Formula; System; Theory; Remark; Result
gaseous AlMe2Br; -; PBE0-D3(BJ); -; "Al-C distance (centre to ligand) 1.942 Å; Al-Br distance (centre to ligand) 2.271 Å; intrinsic atomic orbital charge on the central Al 1.07 e; Bader charge on the central Al 2.29 e"
gaseous AlMe2(SH); name: dimethyl(sulfanyl)aluminium; ωB97X-D3(BJ); -; "Al-C distance (center to ligand) 1.950 Å; Al-S distance 2.188 Å; C-Al-C angle 125 degrees; smallest C-Al-S angle 117 degrees; largest C-Al-S angle 119 degrees"
gaseous AlMe(OH2)⁺; doublet, cation of: aqua(methyl)aluminium; ωB97X-D3(BJ); -; "Al-C distance 1.940 Å; Al-O distance 1.939 Å; C-Al-O angle 104 degrees"
transition state for the gas-phase reaction of Al(CH3)3 with Si(OOH)(OSiH3)3 to give Al(OOSi(OSiH3)3)(CH3)2 and CH4; "singlet path; second reactant: a molecular model of a hydroperoxide; surface modeled: silica"; ωB97X-D3(BJ); another of the model's groups binds in the highest saddle, which may lie too low; "Al-C distance (breaking bond) 2.13 Å; Al-C Mayer bond order (breaking bond) 0.65; H-O distance (breaking bond) 1.26 Å; H-O Mayer bond order (breaking bond) 0.40; Al-O distance (forming bond) 2.63 Å; Al-O Mayer bond order (forming bond) 0.05"
gaseous AlMe(nPr)⁻; singlet, anion of: methyl(propyl)aluminium; ωB97X-D3(BJ); -; "Al-C distance (center to ligand) 2.050 Å; C-Al-C angle 97 degrees"
transition state of the gas-phase ligand exchange Ru(EtCp)(dmpd) + Al(CH3)3 → Ru(dmpd)(CH3) + Al(EtCp)(CH3)2; "singlet path, step 1 of 2; dmpd: 2,4-dimethylpentadienyl"; ωB97X-D3(BJ); -; "Al-C distance (bond that the reaction forms) 2.28 Å; Al-C Mayer bond order (bond that the reaction forms) 0.42"
gas-phase reaction Al(CH3)3 + Si(OH)3(Si(OH)3) → Al(Si(OH)3)(CH3)2 + Si(OH)3(CH3); "second reactant: a molecular model of an oxygen vacancy, which is an Si-Si bond; surface modeled: silica"; ωB97X-D3(BJ); -; "Al-C distance (reacting bond in the first reactant) 1.96 Å; Al-C Mayer bond order (reacting bond in the first reactant) 1.05; Hirshfeld charge on the Al in the first reactant 0.59 e; Si-Si distance (reacting bond in the second reactant) 2.32 Å; Si-Si Mayer bond order (reacting bond in the second reactant) 0.88; Hirshfeld charge on the Si at the reaction site in the second reactant 0.42 e"
gaseous AlMe2(OPh)⁺; doublet, cation of: dimethyl(phenoxo)aluminium; ωB97X-D3(BJ); -; "Al-C distance (center to ligand) 1.921 Å; Al-O distance 1.789 Å; C-Al-C angle 139 degrees; C-Al-O angle 111 degrees"